formula	symmetry	system	functional	calculated minimum direct band gap [eV]
Cd₂Be₂S₃Se	Amm2, No. 38	at 2.5 gigapascals	HSE06 hybrid DFT	2.598